DFT results

crystal & symmetry & functional & computed lowest direct bandgap [eV] \\
\hline
BaLu2ZnO5 & Pnma & HSE06 & 4.65 \\